Simulation summary

Calculations on tetragonal Al1 C2 Ti6 Zn1 (P4/mmm) with DFT (PBE) (remark: doubtful: it includes the strain energy of another functional's geometry) yield an E_f of -0.6 eV/atom.

With DFT (PBE), we obtain for Zr2SSe3 (C2) an E_f of -1.1 eV/atom.

Measurements on Cd1 H2 O2 (P-3m1) find a formation enthalpy of -131.85 kcal/mol (298 K, electrochemical). Calculations on trigonal Cd1 H2 O2 (P3m1) with SevenNet-0+D3(BJ) (machine-learned potential) yield an E_f of -0.9 eV/atom.

With PET-OMat-S (machine-learned potential), we obtain for tetragonal B1 In1 P2 (P-4m2) an E_f of 0.1 eV/atom.